CO2 adsorbate on the clean (0001) surface of ruthenium, molecularly adsorbed at 0.99 per nm²
functional: r2SCAN+rVV10
remark: this method missed its lab check
adsorbate binding energy E_b (more negative = stronger binding): -0.70 eV

a-SiO2 (4.1 OH/nm²), reaction Ru(tmm)(CO)3 → Ru(tmm)(CO)2* + CO (Ru(tmm)(CO)3 = tricarbonyl(trimethylenemethane)ruthenium) at a full inhibitor layer of (dimethylamino)trimethylsilane (bound by SiMe3(NMe2) + H* → SiC3H9* + C2H7N; 2.8 per nm²), 10 Pa gas pressure, 1.45 nm² cell
functional: transition-state theory on ωB97M-V//r2SCAN+rVV10
remark: not checked against measurements; from a constrained structure, not a true saddle; one patch of a glass that a learned potential made; the slab has a lower form; with estimated vibrations
Arrhenius activation energy for reaction from the adsorbed state (250 °C): 2.85 eV
log10[k(250 °C)/s⁻¹] for the adsorbed precursor state reacting: -15.6
decadic logarithm of the reaction probability per incident molecule at 250 °C: -28.5

aqueous cleavage of the B-O bond of [B(OH)2F-OSiH3]⁻ (a cluster model of borosilicate glass) by water, 3 further explicit waters, in pure water, dissociative path
functional: ωB97M-V/SMD//B3LYP-D4
remark: this method missed its lab check
reactant-complex free energy at 25 °C, referenced to the free reactants: 9.1 kJ mol⁻¹
Gibbs energy of the first transition state relative to the separated reactants (B-O breaks, 25 °C): 64.5 kJ/mol
G_INT − ΣG(isolated reactants) at 25 °C for the bond-broken intermediate with the vacated site unoccupied: 42.0 kJ mol⁻¹
ΔG of TS2 vs. separated reactants (B–O formation, 25 °C): 62.1 kJ mol⁻¹
Gibbs free energy of the product complex relative to the separated reactants at 25 °C: 18.3 kJ mol⁻¹

ruthenium interstitial in amorphous Ga2O3, charge state +4, E_F at midgap, averaged over the lowest-energy site of each cell
functional: DD-PBE0 on r2SCAN geometries
remark: not checked against measurements; a learned potential made the glass
solution energy relative to a free Ru atom: -5.75 eV

B-substituted Ga0.75Sc0.25N in the rocksalt structure (B cation-site fraction 12.5%), unstressed, disorder represented by a single Ga30Sc12B6N48 quasirandom cell
functional: GGA-PBEsol
remark: the same calculation in HSE06 missed its lab check
calculated VBM–CBM gap (counting any defect levels): 1.85 eV

bare Ni(111) surface, ordered monolayer of the thiol C4H10S (R-SH → RS* + ½ H2, R = butyl), grafting density 5.5 molecules/nm², 2 per simulation cell
functional: r2SCAN+rVV10 on rev-vdW-DF2 geometries
remark: not checked against measurements
grafting energy per molecule from the vapour onto the ungrafted surface (favourable when negative): -2.07 eV
work function of the surface without the monolayer: 5.02 eV

Mo(CH3NCH2)(N(CH3)2)3 adsorbed on Mo(110)
functional: r2SCAN+rVV10//rev-vdW-DF2
remark: the same calculation in rev-vdW-DF2 missed its lab check
formation energy referenced to solid Mo and gas-phase CH4, NH3 and H2: 5.35 eV

polar orthorhombic (Pca21) Hf0.5Zr0.5O2 with Y on 6.25% of the cation sites, Ce on 3.12% of the cation sites and compensating vacancies on 1.56% of the O sites, stress-free, one quasi-random Zr15Hf14Y2CeO63 cell, uniform polarization reversal with oxygen crossing the cation planes, through Pbcm
functional: LDA
remark: the same calculation in r2SCAN+rVV10 missed its lab check; real films switch at far lower fields
forward intrinsic coercive field (maximum-slope estimate from the switching path): 16.3 MV/cm
homogeneous-switching coercive field from the path's steepest slope, backward: 20.1 MV/cm

the gas-phase dissociative ionization e⁻ + InBrI → InI + Br⁺ + 2 e⁻
functional: PBE0-D3(BJ)//ωB97X-D3(BJ)
remark: not checked against measurements
0 K thermochemical threshold energy: 13.39 eV

m-ZrO2 (110) slab in vacuum (P21/c, 8 cation layers), biaxial strain ε = -3%, bare surfaces
functional: one-shot HSE06 on r2SCAN+rVV10 orbitals and geometries
remark: this method missed its lab check; the k-mesh can miss a band edge
ionisation potential from the bulk valence band maximum averaged over the two faces: 7.05 eV

1T-HfS2 monolayer, free-standing, with one top-side S point vacancy and one Co atom, adsorption minimum, atom coming from beneath the sheet
functional: r2SCAN+rVV10
remark: the spin state depends on the k-mesh
Hirshfeld magnetic moment of Co: 0.29 Bohr magnetons
total spin magnetic moment: 1 Bohr magnetons

gaseous Mg(iPr-amd), name: (N,N'-diisopropylacetamidinato)magnesium
functional: binary-encounter-Bethe (BEB) theory on Hartree-Fock orbitals with an ωB97M-V threshold
remark: not checked against measurements
maximum total electron-impact ionization cross section: 27.1 Å²
incident electron energy at maximum ionization cross section: 72 eV

melt-quenched amorphous InGaZnO4 (quench rate 270 K/ps), O atom (of a hydroxyl; neighbours Zn at 2.00 Å (which has 5 O), Ga at 2.05 Å (6 O), In at 2.25 Å (6 O); H at 0.975 Å; 0.97 Å from the defect) at interstitial H (charge -1; as a hydroxyl; nearest metals Zn at 2.5 Å, Ga at 2.8 Å, In at 2.9 Å, Zn at 3.0 Å and Ga at 3.1 Å)
functional: LAK ΔSCF on r2SCAN geometries
remark: a learned potential made the glass; metals trap two of the electrons, and in HSE06 such forms are almost never as stable as charge +1; includes a lasting rearrangement of the glass; without the cell's charged background, about 0.2 eV higher per unit of positive charge
core-electron binding energy shift ΔCEBE of O 1s from the O mean in the defect-free film: 1.63 eV

a-Al2O3 (7.2 OH/nm²), Si atom (in CH3Cl2Si; bonded to C and 2 Cl, and to O of the surface) of reacted SiMeCl3 (split into CH3Cl2Si (on O) and Cl (with no bond to the surface)), surface concentration Γ = 0.90 nm⁻²
functional: HSE06 ΔSCF on r2SCAN+rVV10 geometries
remark: not checked against measurements; one small patch, and a learned potential made the glass; the surface is metastable, as it has a lower form; other products may be lower
core-level Si 2p3/2 binding-energy shift (relative to Si bonded to C and 3 Cl in gaseous SiMeCl3): -1.54 eV

CCHCHCHCHCO* dissociation into CHCHCHCHC* and CO* on Rh(111)
functional: rev-vdW-DF2
TS bond distance of the cleaving C–C bond: 1.78 Å
absolute value of the transition-state imaginary frequency, frozen slab: 450 cm-1
net Bader charge of the adsorbate at the transition state: -0.56 e
ΔE_ZPE‡ for the forward reaction: -0.07 eV

gas-phase silylation Ta((CH3)3CN)(N(CH3)2)3 + Si2H6 → Ta((CH3)3CN)(N(CH3)2)2(SiH3) + SiH3N(CH3)2
functional: transition-state theory with Eckart tunneling on PW6B95-D3(BJ)//ωB97X-D3(BJ)
remark: not checked against measurements
log10 of the high-pressure-limit rate constant (cm³ molecule⁻¹ s⁻¹) at 100 °C: -22.4
log10 of the high-pressure-limit rate constant (cm³ molecule⁻¹ s⁻¹) at 200 °C: -21.1
log10 of the high-pressure-limit rate constant (cm³ molecule⁻¹ s⁻¹) at 300 °C: -20.2
log10 of the high-pressure-limit rate constant (cm³ molecule⁻¹ s⁻¹) at 400 °C: -19.5

the gas-phase dissociation SbCl3(NH3)⁺ → SbCl2(NH3) + Cl⁺
functional: ωB97M-V//ωB97X-D3(BJ)
remark: not checked against measurements
dissociation energy at 0 K: 7.29 eV

the gas-phase dissociation TeH(iPr)⁺ → TeH + iPr⁺
functional: ωB97M-V//ωB97X-D3(BJ)
remark: not checked against measurements
dissociation energy at 0 K: 1.16 eV

the aqueous cleavage of the B-O bond of [B(OH)2F-OSiH3]⁻ (a cluster model of borosilicate glass) by OH⁻, 3 further explicit waters, etchant at 1 mol/L, dissociative path
functional: ωB97M-V/C-PCM//B3LYP-D4
remark: this method missed its lab check; continuum solvation is poor at so high a charge
reactant-complex free energy at 25 °C, referenced to the free reactants: 26.1 kJ mol⁻¹
Gibbs energy of the first transition state relative to the separated reactants (B-O breaks, 25 °C): 74.0 kJ/mol
G_INT − ΣG(isolated reactants) at 25 °C for the bond-broken intermediate with the vacated site unoccupied: 32.7 kJ mol⁻¹
Gibbs free energy change from the free reactants to the second transition state (formation of the B–O bond and 2 hydrogen transfers) at 25 °C: 72.0 kJ mol⁻¹
Gibbs free energy of the product complex relative to the separated reactants at 25 °C: 3.7 kJ mol⁻¹

diffusion of the Al self-interstitial along the Σ5 (310)[001] symmetric tilt grain boundary in CsCl-type NiAl
functional: r²SCAN
remark: not checked against measurements; a path might leave an antisite behind; may depend on the cell's width
energy barrier to migration along [1-30]: 2.73 eV

Re2Al in I4/mmm, complex of one Re atom on an Al site and one Al vacancy
functional: RPBE + transition-state theory with r2SCAN vibrations
remark: the same calculation in r2SCAN missed its lab check on diffusion in compounds; an unusually large prefactor, for which the harmonic approximation is untested
base-10 logarithm of the c-axis defect diffusivity in cm²/s at 300 °C: -36.4

gas-phase reaction SeCl(OH) → SeCl + OH
functional: CCSD(T)//PBE0-D3(BJ)
remark: not checked against measurements
DH_298 (bond dissociation enthalpy): 266.7 kJ mol⁻¹

hydroxylated β-Ga2O3(010) surface (initially 5.8 terminal OH nm⁻² and 5.8 bridging OH nm⁻²) at an adsorbed HF coverage of 4.4 nm⁻², 1.37 nm² supercell
functional: r2SCAN+rVV10
remark: from a provisional projection
initial-state average ICOHP of the back bonds to O left unbroken, for surface Ga that gains 1 added F neighbours: -4.88 eV
final-state average ICOHP of the unbroken back bonds to O of surface Ga atoms having 1 added F neighbors: -4.68 eV

4H-SiC in P63mc, interstitial N, net spin 1 μB at charge 0 and 0 μB at charge -1, in a metastable form at charge 0
functional: DD-r2SCAN
trap level E_t − E_v (0/-): 2.04 eV
trap depth E_c − E_t (0/-): 1.46 eV